Calculated properties

formula	space group	functional	mean Bader effective charge QB of Ba [e]	mean Bader effective charge QB of Mn [e]	mean Bader effective charge QB of B [e]	mean Bader effective charge QB of O [e]
BaMn3(BO3)4	R32	r2SCAN+U	1.63	1.97	2.41	-1.43